DFT results

HSE06-D3(BJ)//r2SCAN+rVV10 predicts that the ligand transfer O* + COCl2 → O-COCl* + Cl*, which hands Cl to a top Si atom (originally bonded to 4 O) on amorphous SiO<sub>2</sub> presenting 1.4 free OH per nm² (simulation cell with a 1.45 nm² cross-section parallel to the surface) (remark: not checked against measurements; one patch of a glass that a learned potential made; the site is in a strained three-membered ring; the surface is metastable, as it has a lower form) has a binding energy of the reactant on the surface before reaction (negative if bound) of -0.58 eV, a ΔE from the separated reactants to the product of -1.56 eV and a ΔE (separated reactants → product, best site) of -1.83 eV. rev-vdW-DF2//r2SCAN+rVV10 gives the etch step Br2(g) → Br (held as an anion, near the surface but with no covalent bond to it) + Br (on the site's own Ge and its neighbour Ge), with the surface's Ge-Ge parted (the first reaction of Br2 near the Ge-Ge back bond of (*Ge)(*GeH)2GeBr) on Ge(110) with one H on each top Ge atom (simulation cell with a 1.36 nm² cross-section parallel to the surface) (remark: not checked against measurements) a binding energy of the reactant on the surface before reaction (negative if bound) of -0.41 eV and a ΔE from the separated reactants to the product of 0.20 eV. RPBE//r2SCAN+rVV10 gives the reaction N-H* + Sb(NMe2)3 → N-Sb(NMe2)2* + HNMe2 (first ligand exchange) on β-Si3N4(0001) with 6.0 NH2 and 6.0 NH per nm² (1.50 nm² cell) (remark: not checked against measurements) a pre-reaction adsorption energy, negative when bound of 0.57 eV, a reaction energy ΔE, separated reactants → separated products of 0.22 eV, an energy change from the separated reactants to the separated products, at the energetically preferred site found of 0.13 eV and a ΔE<sub>rxn</sub> from the separated reactants to the adsorbed products, prior to desorption of 1.34 eV. rev-vdW-DF2//r2SCAN+rVV10 gives the reaction SbH3(g) → SbH2* + H* (dissociative adsorption) at the two atoms of the upper terrace's last dimer (bare Si and bare Si) on H-covered Si(001)-(2×1) with rebonded SB step edges, apart from the reacting sites (cell cross-section 4.73 nm² parallel to the surface) (remark: not checked against measurements) a pre-reaction adsorption energy, negative when bound of -0.36 eV and a ΔE<sub>rxn</sub> from the separated reactants to the product of -2.42 eV.